MgCdZn2O4 (space group Pm, no. 6), ε_biax = -1.6% in the (001) plane
functional: LDA
hole effective mass m_h* harmonically averaged over directions: 0.418 m₀

Ruddlesden-Popper Sr2ZrO4
functional: PBEsol
hole effective mass m_h* harmonically averaged over directions: 1.487 m₀